First-principles data

the aqueous equilibrium [Ag(C3H2O4)(H2O)]⁻ + C3H2O4²⁻ ⇌ [Ag(C3H2O4)2]³⁻ + H2O (ligand, in any protonation state: malonate) was studied in PBE0-D3(BJ)/SMD//B3LYP-D4 with 12 explicit outer waters (remark: the same calculation in ωB97M-V/SMD missed its lab check; the method's mean absolute error on like measurements is 3.3 log units), where its base-10 logarithm of the binding constant K at 25 °C equals -5.3.
Within RPBE on r2SCAN geometries, Y_W substitutional defect in amorphous Ta40W35Si25 (site average) (remark: not checked against measurements; a learned potential made the glass; some hops end in hardly any well; only 1 site gave a value; sites were chosen for an easy hop of the host's atom) is found to have a barrier to jump into a neighbouring W vacancy of 1.45 eV.
The reaction Ga(C2H5)3* → Ga vacancy + Ga(C2H5)3(g) at a top Ga atom (originally bonded to 5 F) on amorphous GaF3 (surface area of 1.39 nm² per cell) was studied in r2SCAN+rVV10 (remark: not checked against measurements; a state may be metastable; one site of one small amorphous model), where its desorption energy of the volatile etch product equals 2.19 eV.
Cr on Al's site in α-Al2O3 in R-3c (charge -2, spin 5/2, about C3 symmetry, nucleus: O with 4 Al at 1.86 to 1.98 Å, 2.99 Å from the atom with the most spin, mean of 3 alike) was studied in HSE06, where its ¹⁷O principal hyperfine coupling constant (smallest in magnitude) equals -3.77 MHz, its principal component of A(¹⁷O) with the second-largest magnitude equals -3.85 MHz, its principal component of A(¹⁷O) with the largest absolute value equals -6.02 MHz and its core-polarisation term of the isotropic ¹⁷O HFCC equals 0.28 MHz.